Task: estimate the r2SCAN result for Fe2Pd6Au (Fmmm) (spins alternating (110) planes).
Answer: calculated E$_{gap}$ 0.00 eV

Q: What does HSE06 give for Pb$_7$SnSe$_4$Te$_4$ (Pm, monoclinic) (-0.8% biaxial strain in the (010) plane)?
A: The calculated E$_{gap}$ is 0.63 eV.